{"formula": "gaseous SeMe", "case": "name: methylselenium", "xc": "B2GP-PLYP-D3(BJ)//ωB97X-D3(BJ)", "remark": "not checked against measurements", "vertical ionization energy [eV]": 8.83, "adiabatic ionization energy [eV]": 8.81, "vertical electron affinity [eV]": 1.63, "adiabatic electron affinity [eV]": 1.65, "anion vertical detachment energy [eV]": 1.69}
{"formula": "gaseous AlMe(OMe)", "case": "name: methoxo(methyl)aluminium", "xc": "r2SCAN-D4//ωB97X-D3(BJ)", "remark": "not checked against measurements", "vertical ionization energy [eV]": 7.35, "adiabatic ionization energy [eV]": 6.53, "vertical electron affinity [eV]": 0.62, "adiabatic electron affinity [eV]": 0.93, "anion vertical detachment energy [eV]": 1.16}
{"formula": "gaseous TiCl3(NH2)", "case": "name: amidotrichlorotitanium", "xc": "PBE0-D3(BJ)//ωB97X-D3(BJ)", "remark": "not checked against measurements", "vertical ionization energy [eV]": 10.27, "adiabatic ionization energy [eV]": 9.73, "vertical electron affinity [eV]": 1.70, "adiabatic electron affinity [eV]": 2.21, "anion vertical detachment energy [eV]": 2.66}
{"formula": "gaseous Co(SiCl3)(CO)2", "case": "name: dicarbonyl(trichlorosilyl)cobalt", "xc": "r2SCAN-D4//ωB97X-D3(BJ)", "remark": "not checked against measurements; a ground state's spin is unsure", "vertical ionization energy [eV]": 8.32, "adiabatic ionization energy [eV]": 7.18, "vertical electron affinity [eV]": 1.86, "adiabatic electron affinity [eV]": 2.93}
{"formula": "gaseous SeBr4", "case": "name: selenium tetrabromide", "xc": "ωB97M-V//ωB97X-D3(BJ)", "remark": "not checked against measurements", "vertical ionization energy [eV]": 9.35, "adiabatic ionization energy (the cation is rearranged) [eV]": 8.42, "vertical electron affinity [eV]": 2.52, "adiabatic electron affinity [eV]": 3.73, "anion vertical detachment energy [eV]": 4.68}
{"formula": "gaseous Co(MeCp)(CO)", "case": "name: carbonyl(methylcyclopentadienyl)cobalt", "xc": "B2GP-PLYP-D3(BJ)//ωB97X-D3(BJ)", "remark": "spin-contaminated", "vertical ionization energy [eV]": 7.81}
{"formula": "gaseous TeO2Cl2", "case": "name: dichlorodioxotellurium", "xc": "B2GP-PLYP-D3(BJ)//ωB97X-D3(BJ)", "remark": "not checked against measurements", "vertical ionization energy [eV]": 11.87, "adiabatic ionization energy [eV]": 11.18, "vertical electron affinity [eV]": 2.21, "anion vertical detachment energy [eV]": 5.64}
{"formula": "gaseous TiCl4(AsH3)", "case": "name: (arsine)tetrachlorotitanium", "xc": "r2SCAN-D4//ωB97X-D3(BJ)", "remark": "not checked against measurements", "vertical ionization energy [eV]": 9.65, "adiabatic ionization energy [eV]": 9.14, "vertical electron affinity [eV]": 1.94, "adiabatic electron affinity [eV]": 2.45, "anion vertical detachment energy [eV]": 2.71}
{"formula": "gaseous SnCl3(NSi2H6)", "case": "name: trichloro(disilylamido)tin", "xc": "PBE0-D3(BJ)//ωB97X-D3(BJ)", "remark": "not checked against measurements", "vertical ionization energy [eV]": 9.80, "vertical electron affinity [eV]": 1.01, "adiabatic electron affinity [eV]": 2.32, "anion vertical detachment energy [eV]": 3.71}
{"formula": "gaseous Ta(NH2)2", "case": "name: diamidotantalum", "xc": "CCSD(T)//ωB97X-D3(BJ)", "remark": "not checked against measurements", "vertical ionization energy [eV]": 6.65, "adiabatic electron affinity [eV]": 0.33, "anion vertical detachment energy [eV]": 0.43}
{"formula": "gaseous GeH2(GeH3)", "case": "name: (germyl)dihydridogermanium", "xc": "ωB97M-V//ωB97X-D3(BJ)", "remark": "not checked against measurements", "vertical ionization energy [eV]": 8.10, "adiabatic ionization energy [eV]": 7.36, "vertical electron affinity [eV]": 1.26, "adiabatic electron affinity [eV]": 2.10, "anion vertical detachment energy [eV]": 2.74}
{"formula": "gaseous AlH(iBu)", "case": "name: hydrido(isobutyl)aluminium", "xc": "r2SCAN-D4//ωB97X-D3(BJ)", "remark": "not checked against measurements", "vertical ionization energy [eV]": 7.18, "vertical electron affinity [eV]": 0.47, "adiabatic electron affinity [eV]": 0.90, "anion vertical detachment energy [eV]": 1.15}